Experiment gives undoped GaN (wurtzite, P63mc) a band gap of 3.4 eV (at Γ). With DFT-PBE, we obtain for Sn substituting for Ga in wurtzite GaN (space group P63mc) (1 in 18) a calculated largest E_g near the Fermi energy of 1.687 eV and a calculated energy of the lowest unoccupied state relative to the highest occupied state of 0.000 eV.
With HSE06@PBE, we obtain for the (001) Ba2SnO4 surface (space group I4/mmm) (13.4 Å film) a calculated bandgap energy of 3.75 eV.
Calculations on Zn2SSe (space group P63mc) with DFT-PBE yield a volume per atom of 21.9 A^3/atom.
With MACE-MPA-0 (machine-learned potential), we obtain for Sn2GeSi11C2 (space group Cm) a bulk elastic modulus of 65 GPa.
With PBE0@PBE, we obtain for the (11-20) Rb4PtPdC4 surface (space group P-3m1) (8.0 Å film) a calculated smallest valence-to-conduction band gap at the same k-point of 2.363 eV.
Calculations on Ge replacing As in InBPAs (space group P3m1) (1 in 9) with DFT-PBEsol yield a D(E) averaged from about 0.4 eV below to about 0.4 eV above E_F of 0.108 states/eV per atom.
With DFT-r2SCAN, we obtain for La3Pt3Bi4 (space group I-43d) a D(E) averaged from about 0.4 eV below to about 0.4 eV above E_F of 0.752 states/eV per atom.
As measured, Pt (Fm-3m) has a mean surface energy of 2.28 J/m² (solid at melting point). With PET-OMAD-S (machine-learned potential), we obtain for the (001) fcc Pt surface (11.9 Å film) a surface energy of 2.06 J/m^2.